PET-OMat-S (machine-learned potential) run on ZnBeS₂ [P4̄m2], under an applied pressure of 6 GPa finished: volume = 16.1 Å3/atom